First-principles data

GaAlNP (space group Cm), -1% biaxial strain in the (010) plane / DFT (PBE) (remark: doubtful: the gap is so narrow that the bands may be inverted) / directionally averaged hole effective mass (harmonic mean) 0.384 m_0
33R-silicon carbide, -1% uniaxial strain along [1-100] / GFN1-xTB (tight binding) / electron effective mass m* 0.58 m_0 [observed: unstrained SiC (phase not stated): electron mass = 0.6 m_e]
Se (selenium) (space group Pm-3m, #221) / CHGNet 0.3.0 (machine-learned potential) / GH 11.86 GPa / modulus of elasticity (Hill average) 34.09 GPa / C11 134.8 GPa / C12 68.05 GPa / C44 4.90 GPa / Poisson's ratio (Voigt–Reuss–Hill average) 0.437 [observed: Se (amorphous): shear modulus = 3.7 GPa, Young's modulus = 9.86 GPa (ultrasonic sound velocity), Poisson's ratio = 0.329 (glass)]
MgTiO3 (space group C2/m) / MACE-MPA-0+D3(BJ) (machine-learned potential) / frequency of the lowest Γ-point optical mode (negative values denote imaginary frequencies) 124.5 1/cm
Al1 Hg1 O2 (space group R-3m, #166), at 2 GPa / DFT (PBEsol) / cell volume per atom 11.4 Å³ per atom
BiGaO3 (space group R3c) / DFT (PBEsol) / ρ 9.004 g cm⁻³ / average nearest-neighbour interatomic distance 2.014 angstrom / unit-cell parameter a 5.525 angstrom / c 13.68 angstrom / minimum Bi–neighbor distance d_min 2.311 angstrom
Mg1 O2 Pb1 (space group P4/nmm, #129), -0.8% uniaxial strain along [001] / DFT (PBEsol) / cell volume per atom 17.9 Å³ per atom
Ge2 Si2 V1 W1 (space group P4mm, #99) / DFT (PBEsol) / E_form -0.29 eV per atom
Mn1 N4 Sc2 Si1 (space group P-6m2, #187) / SevenNet-l3i5 (machine-learned potential) (remark: doubtful: it relaxed to a cell whose proportions differ from the given one's by over 8%) / C11 137.1 GPa / C12 142.3 GPa / C13 128.8 GPa / C33 184.7 GPa / C44 71.80 GPa
Zn4ZrSb2As2 (space group P4/mmm) / DFT (PBEsol) / cell volume per atom 21.8 Å³ per atom
In1 Sb6 Sc3 Y2 (space group Cm, #8) / DFT-LDA / DOS near EF (about ±0.4 eV) 0.390 states/eV per atom
TaNbN2 (space group Imm2), +1.6% biaxial strain in the (001) plane / PET-OMat-S (machine-learned potential) / E_strain 12.66 meV per atom / mean in-plane normal stress in the tension-positive convention 11.16 GPa
Al6 Ti1 W1 (space group P4/mmm, #123) / r2SCAN meta-GGA / E_form -0.32 eV per atom
WS2 (tungsten disulfide), nanosheet, +3% uniaxial strain along a shortest lattice vector / rSCAN / electron affinity χ 4.30 eV
Al1 N2 Sc1 (space group Pna2_1, #33) / optB88-vdW / electron effective mass m* 1.45 m_0
Ba1 Hf1 O6 Sn1 Sr1 (space group F-43m, #216), +1.5% uniaxial strain along [110] / DFT (PBE) / cell volume per atom 14.4 Å³ per atom